Calculated properties

Crystal & Symmetry & Method & Result \\
\hline
CuMn$_{2}$IO$_{6}$ & #146 & HSE06 hybrid DFT & total magnetic moment per atom 0.80 Bohr magnetons per atom \\
La$_{2}$Cr$_{3}$Si & #194 & DFT (PBEsol) & bulk modulus K 60 GPa \\
tetragonal rutile vanadium(IV) oxide & - & BEEF-vdW & density of states N(E) averaged over approximately E$_{F}$ ± 0.2 eV 0.510 states/eV per atom; near-E$_{F}$ spin polarization 99.00 %; maximum local spin moment 1.062 Bohr magnetons \\
MgHg5S3Te3 & P3m1 & MACE-MPA-0 (machine-learned potential) & bulk modulus K 39 GPa \\